DFT results

Re diffusion along the Σ7 (21-30)[0001] symmetric tilt grain boundary in hcp Ru by DFT-r2SCAN (remark: this method missed its lab check) => segregation energy, E$_{seg}$, with respect to the most stable bulk site in Ru (negative for attraction) -0.15 eV